- monoclinic TlNa2K3Cl6 [C2/m]: r2SCAN+rVV10 average volume per atom 27.8 Å^3/atom
- monoclinic ZnCa2SbAs [P21/m]: r2SCAN+rVV10 me* along b 0.46 m0, electron effective mass at 5° from the normal to the bc plane 0.66 m0, electron m* at 5° relative to the c axis 1.2 m0
- monoclinic Ag2P2O5F2 [C2/c]: r2SCAN+rVV10 Bader partial charge averaged over Ag sites 0.77 e, Bader partial charge averaged over P sites 3.87 e, Bader partial charge averaged over O sites -1.52 e, Bader partial charge averaged over F sites -0.84 e
- tetragonal IrCeSiH [P4/nmm]: r2SCAN calculated electronic band gap Eg with SOC included 0.00 eV
- cubic CuPtHfSc [F-43m]: r2SCAN modulus of rigidity (G) 48.2 GPa, modulus of elasticity in tension 130 GPa, ν 0.35, mass density 11.5 g/cm^3, K 146 GPa, universal anisotropy index A^U 0.17
- hexagonal GaNaSiO4 [P63]: r2SCAN elastic modulus c11 118 GPa, elastic modulus c12 46.4 GPa, elastic modulus c13 19.4 GPa, elastic modulus c33 90.3 GPa, elastic modulus c44 30.8 GPa
- tetragonal La5TlTe4 [I4/m]: r2SCAN+rVV10 DOS(EF) 0.46 per eV per atom
- hexagonal Bi2SnCa2 [P63/mmc]: r2SCAN+rVV10 real part of the dielectric function at 633 nm -3.8, imaginary relative permittivity (2nk) at 633 nm 17
- monoclinic titanium(IV) carbonate (Ti(CO3)2) [P21/c]: r2SCAN ∂Eg/∂p 52.5 meV/GPa, calculated band-gap deformation potential dE_g/d ln V -1.10 eV, calculated V(∂Eg^dir/∂V) -2.13 eV, K 20.9 GPa
- orthorhombic NbTaC [Pnma]: r2SCAN unscreened plasma energy of the conduction electrons 2.55 eV, unscreened plasma energy (minimum over polarisation directions) 2.36 eV, lowest bulk plasmon energy 21.32 eV, solar energy absorption of an opaque layer 45 %, visible light transmittance of a 10 nm film 21 %, spectral width of the indefinite-permittivity range 0.00 eV
- orthorhombic Ga2In2Ag [Ibam]: r2SCAN intraband plasma frequency 6.44 eV, vF,rms 9.77 ×10⁵ m/s, electrical resistivity times electron MFP 12.2 ×10⁻¹⁶ Ω m², lowest Drude plasma frequency 5.48 eV, largest principal value of ωp 7.44 eV, ρλ along the most favorable axis 9.72 ×10⁻¹⁶ Ω m²
- monoclinic Sm2SeO6 [P21/c]: r2SCAN average volume per atom 12.8 Å^3/atom